Simulation summary

According to r²SCAN on HSE06 geometries, the titanium–vacancy complex (Ti(Hf)–V(O)) in monoclinic HfO2 (No. 14) (charge -2, spin 1, on the O site with 4 Hf at a mean 2.20 Å, about C1 symmetry, nucleus: O with 2 Hf at 1.98 to 2.04 Å and 1 Ti at 2.17 Å, 2.17 Å from the atom with the most spin) (remark: the sign means little, as η is near 1) has a quadrupole coupling eQVzz/h of ¹⁷O of 0.52 MHz.